r2SCAN run on TaIrCo(101̄0) slab [P6₃/mmc], 3.7 Å thick finished: average distance from each atom to its closest neighbor = 2.315 Å, z_max − z_min of the slab's atomic positions = 2.341 Å, separation of the closest pair of atoms = 2.140 Å
PBEsol run on CaGaAl2, (001) film, about 11 Å thick (on the ordered crystal's own axes), with Mg for the outermost Al finished: average distance from each atom to its closest neighbor = 2.685 Å, vertical distance between the top and bottom atoms = 10.37 Å, distance from a substituted site to the nearest host atom in the film = 2.659 Å
PBEsol run on Ir₃Zn(112̄0) slab [P6̄m2], 4.1 Å thick finished: average distance from each atom to its closest neighbor = 2.512 Å, z_max − z_min of the slab's atomic positions = 2.795 Å, separation of the closest pair of atoms = 2.461 Å
PBEsol run on CuAl8, (100) film, about 8 Å thick ({110} on the underlying cubic axes), with Ga for the outermost Al finished: average distance from each atom to its closest neighbor = 2.630 Å, vertical distance between the top and bottom atoms = 6.771 Å, distance from a substituted site to the nearest host atom in the film = 2.677 Å
HSE06 run on B₂CS(110) slab [I4̄2d], 5.8 Å thick finished: average distance from each atom to its closest neighbor = 1.607 Å, z_max − z_min of the slab's atomic positions = 4.810 Å, separation of the closest pair of atoms = 1.478 Å
PBEsol run on Co₃AuSn₂, (10-10) film, thickness ≈ 11 Å, indices referred to the ordered cell, Si substituted for the outermost Sn finished: average distance from each atom to its closest neighbor = 2.437 Å, vertical distance between the top and bottom atoms = 9.581 Å, distance from a substituted site to the nearest host atom in the film = 2.204 Å
HSE06 run on Ba₂CrO₃F(100) slab [P4/nmm], 9.8 Å thick finished: average distance from each atom to its closest neighbor = 2.191 Å, z_max − z_min of the slab's atomic positions = 8.055 Å, separation of the closest pair of atoms = 1.812 Å
r2SCAN run on Au₅CuSn₆(112̄0) slab [P3̄1m], 3.7 Å thick finished: average distance from each atom to its closest neighbor = 2.716 Å, z_max − z_min of the slab's atomic positions = 2.703 Å, separation of the closest pair of atoms = 2.658 Å
r2SCAN run on NiCuAl(110) slab [I4mm], 4.1 Å thick finished: average distance from each atom to its closest neighbor = 2.403 Å, z_max − z_min of the slab's atomic positions = 2.300 Å, separation of the closest pair of atoms = 2.401 Å
HSE06 run on K₂Li₃Br₅(010) slab [C2/m], 8.4 Å thick finished: average distance from each atom to its closest neighbor = 2.641 Å, z_max − z_min of the slab's atomic positions = 7.254 Å, separation of the closest pair of atoms = 2.402 Å
r2SCAN run on V₅Cr₄Zn(101) slab [P4/mmm], 8.6 Å thick finished: average distance from each atom to its closest neighbor = 2.379 Å, z_max − z_min of the slab's atomic positions = 7.641 Å, separation of the closest pair of atoms = 2.249 Å
r2SCAN run on Ag₃Al₄(0001) slab [R3̄m], 15.2 Å thick finished: average distance from each atom to its closest neighbor = 2.752 Å, z_max − z_min of the slab's atomic positions = 13.17 Å, separation of the closest pair of atoms = 2.727 Å